[r²SCAN ΔSCF on r²SCAN+rVV10 geometries] amorphous HfO2 bearing 6.7 OH groups per square nanometer, surface Hf atom (bonded to 6 O, and to O of the adsorbate; 3.1 Å below the adsorbate-free surface's top heavy atom) beside intact adsorbed SOCl2, coverage = 0.84/nm2 (remark: its lab check passed, but had no case like this; one small patch, and a learned potential made the glass; at best metastable, as a reacted form is lower; less sure for a transition metal in a compound): binding energy offset of the hafnium 4f7/2 photoemission peak from the substrate's own peak = 0.41 eV, initial-state Hf 4f7/2 chemical shift referenced to the substrate signal = 0.27 eV, final-state component of the Hf 4f7/2 CLS (referenced to the substrate line) = 0.14 eV